DFT results

binary-encounter-Bethe (BEB) theory on Hartree-Fock orbitals with an ωB97M-V threshold predicts that gaseous HfFCl3 (name: trichlorofluorohafnium) (remark: not checked against measurements; Hartree-Fock's electronic state may differ from DFT's) has a total EI cross section (15 eV) of 0.828 Å², a total EI cross section (20 eV) of 3.90 Å², a total EI cross section (30 eV) of 8.18 Å², a total EI cross section (50 eV) of 11.8 Å², a total EI cross section (70 eV) of 12.7 Å² and a total EI cross section (100 eV) of 12.5 Å². r²SCAN+rVV10 gives the reaction N-H* + MgCp2 → N-Mg(C5H5)* + CpH (first ligand exchange) on AlN(10-10), with one NH2 on each top Al and one H on each top N (0.93 nm² cell) a QTAIM (Bader) charge of the reacting H atom at the transition state of 0.25 e and a QTAIM (Bader) charge of the reacting Mg atom at the transition state of 1.70 e. harmonic transition-state theory on optB88-vdW//rev-vdW-DF2 predicts that the reaction MoO2(NH2)Cl* → MoO2(NH)Cl* + H* on Mo/N-terminated β-Mo2N(001) (remark: the same calculation in rev-vdW-DF2 missed its lab check on barriers; the program warned about an electronic state) has a common logarithm of the rate constant of the back reaction in s⁻¹ per site, at 300 °C and unit coverages of 3.3. r²SCAN+rVV10 predicts that the band of the umbrella of CH3 bonded to C (mixed with the wag of CH2 bonded to C and N; 4 modes per cell) at the reacting site before the step O-H* + O-Hf(NEtMe)3* → (O)2Hf(NEtMe)2* + HNEtMe (earlier: Hf(NEtMe)4 binds at O-H and loses NEtMe as HNEtMe) on amorphous SiO2 with 4.1 OH per nm² (1.5 nm² cell) (remark: such values missed their lab check in r2SCAN+rVV10; one small patch, and a learned potential made the glass) has a lowest harmonic frequency in the band of 1378 1/cm, a max. harmonic freq. in the band of 1398 1/cm, a harmonic frequency ω seen with the IR field perpendicular to the surface plane of 1388 1/cm and a harmonic IR band position for light polarized parallel to the surface of 1395 1/cm. HSE06+rVV10 on r²SCAN+rVV10 geometries predicts that one Na atom on free-standing monolayer 1H-WS2 with two neighbouring S vacancies in the upper face (remark: the same calculation in r2SCAN+rVV10 missed its lab check) has a binding energy at the global-minimum site with respect to the free atom, positive if bound of 2.25 eV, a penetration transition-state energy vs. free atom of 5.48 eV, a most favorable site energy, adatom on the perfect sheet as reference of -1.29 eV and a ΔETS for passing through the sheet (ref. adatom on pristine sheet) of 6.44 eV. ωB97M-V//ωB97X-D3(BJ) gives the gas-phase dissociative electron attachment e⁻ + MoO(OH)2 → MoO(OH)⁻ + OH (remark: not checked against measurements; a ground state's spin is unsure) a thermochemical threshold Eth(0 K) of 3.33 eV. DFT-r2SCAN gives a Zn atom (bonded to 4 O; 2.71 Å from the defect) at interstitial H (charge +1; as a hydroxyl; nearest metals Zn at 2.4 Å, In at 2.5 Å, Zn at 2.6 Å, In at 2.7 Å and Zn at 2.7 Å) in amorphous In-Zn-O with In:Zn = 1:1 (remark: such values missed their lab check; a learned potential made the glass; includes a lasting rearrangement of the glass) a ⁶⁷Zn quadrupolar coupling constant C_Q of -17.5 MHz and an asymmetry parameter of the nuclear quadrupole interaction of 0.42. DD-RSH-CAM predicts that interstitial oxygen in rutile magnesium difluoride (remark: a lower state may be missing; the guest may have taken a host atom's site; this method missed its lab check) has a lower limit of the stable charge states of -2 e. DFT-r2SCAN gives Cl substituting for Si at the Σ9 (221)[1-10] symmetric tilt grain boundary in fluorite CoSi2 (most favorable segregation site, 1 solute per 1.27 nm²) a minimum Cl-Co distance from the solute of 2.16 Å, a minimum Cl-Si distance from the solute of 2.31 Å, a Cl solute charge from Bader analysis of -0.68 e and a Cl solute Voronoi volume of 15.3 Å^3. ωB97M-V//ωB97X-D3(BJ) predicts that the gas-phase dissociation YMe2(OH)⁺ → YMe2 + OH⁺ (remark: not checked against measurements) has a dissociation energy D_0 of 10.71 eV. PBE0-D3(BJ)//ωB97X-D3(BJ) predicts that the gas-phase dissociative ionization e⁻ + SiFCl2I → SiFCl2 + I⁺ + 2 e⁻ (remark: not checked against measurements) has a thermochemical threshold Eth(0 K) of 13.52 eV. DFT-r2SCAN gives Co at a Σ = 13 (314̄0)[0001] symmetric tilt GB in hexagonal close-packed Ru (Ru substitutional site, 0.9 Å off the boundary plane, 1 solute/0.83 nm²) (remark: this method missed its lab check) a solute segregation energy, referenced to a substitutional site in bulk Ru (negative values favour segregation) of -0.25 eV.